Computed values

Calculations on Pt₄YSr₂Ge₃ (space group P4̄m2, tetragonal) with r2SCAN yield a reflectance (450 nm) of 43 %, a reflectance (550 nm) of 47 %, a reflectance (633 nm) of 43 % and a reflectance (650 nm) of 43 %.
Calculations on Sn₂Au₂Y (space group P2₁/m, monoclinic) with r2SCAN yield a reflectance (450 nm) of 59 %, a reflectance (550 nm) of 61 %, a reflectance (633 nm) of 60 % and a reflectance (650 nm) of 60 %.